First-principles data

Crystal; Symmetry; Method; Convex hull distance ΔE_hull [meV atom⁻¹]; Cohesive energy [eV per atom]; Calculated density [g/cm^3]; ΔEf with SOC [eV per atom]
rubidium gold oxide Rb7Au5O2; Immm; r2SCAN; 4; 2.67; 6.11; -0.627